compound, space group, system, functional, remark, result
Y3Ge5, P-62c, -, PBEsol, -, density of states within about 0.4 eV of the Fermi level 0.309 states/eV per atom
palladium platinum germanide Pd3Pt3Ge8, P2/m, -, PBEsol, -, density of states within about 0.4 eV of the Fermi level 0.342 states/eV per atom; energy of mixing from Pt3Ge4 and Pd3Ge4 in the R-3m structure -2.965 meV/atom
Hf-Zr-Co compound HfZr3Co4, Pmmm, "Vac_Hf^× center, 32 atoms/cell", PBEsol, -, density of states within about 0.4 eV of the Fermi level 0.934 states/eV per atom
Pd5BiSe, P4/mmm, "Pb substituting for Bi, 1 in 4", LDA, "doubtful: the average over energy may be far from the value at the Fermi level itself, and can even change the other way", density of states within about 0.4 eV of the Fermi level 0.608 states/eV per atom
Sc-Pd-Cu-Ga compound Sc4PdCu2Ga, R-3m, "Cu_Pd^× center, 32 atoms/cell", vdW-DF3-opt2, -, density of states within about 0.4 eV of the Fermi level 0.780 states/eV per atom
Mo-Al compound MoAl4, P1, "Cd_Al center (site 2 of 7), 1/24 substitution", PBEsol, doubtful: it relaxed to a cell whose proportions differ from the given one's by over 8%, density of states within about 0.4 eV of the Fermi level 0.412 states/eV per atom
Ir-Rh-Zn compound IrRh2Zn, I4/mmm, "Pt_Ir center, 1/8 substitution", TM, -, density of states within about 0.4 eV of the Fermi level 0.799 states/eV per atom
manganese oxide Mn5O8, R-3m, "P_O center (3-fold site), 1/16 substitution", PBEsol, -, density of states within about 0.4 eV of the Fermi level 0.384 states/eV per atom; spin polarisation near the Fermi level -30.72 %; net spin moment of the cell 32.62 μB; largest spin moment on one atom 3.835 μB
Pd2Pt3Te, C2/m, -, vdW-DF3-opt2, "doubtful: the average over energy may be far from the value at the Fermi level itself, and can even change the other way", density of states within about 0.4 eV of the Fermi level 0.751 states/eV per atom
distrontium copper trioxide, Immm, "Bi_Sr center, 1/10 substitution", r2SCAN+SOC, -, density of states within about 0.4 eV of the Fermi level 0.179 states/eV per atom
Sc-Ag-Ga compound Sc2Ag3Ga2, C2/m, "Si_Ga center, 1/8 substitution", HSE06, -, density of states within about 0.4 eV of the Fermi level 0.430 states/eV per atom
Sc-Fe-Cu compound Sc8FeCu2, C2/m, "Sc_i^× center, 33 atoms/cell", LDA, -, density of states within about 0.4 eV of the Fermi level 0.941 states/eV per atom
Y3IrPdAgIn3, P3, -, OFR2, -, density of states within about 0.4 eV of the Fermi level 0.555 states/eV per atom
Ti2Co3Al, P4/mmm, -, MVS, -, density of states within about 0.4 eV of the Fermi level 0.490 states/eV per atom; spin polarisation near the Fermi level 61.22 %; largest spin moment on one atom 1.344 μB
TiTaV2O6, R3, "neutral V-on-Ti antisite, 40-atom cell", r2SCAN, -, density of states within about 0.4 eV of the Fermi level 0.338 states/eV per atom; spin polarisation near the Fermi level 19.07 %; net spin moment of the cell 23 μB; largest spin moment on one atom 2.197 μB
Y-Pt-Al compound Y2Pt3Al, P6_3/mmc, "Ge_Al center, 16.7% Ge substitution", r2SCAN, -, density of states within about 0.4 eV of the Fermi level 0.437 states/eV per atom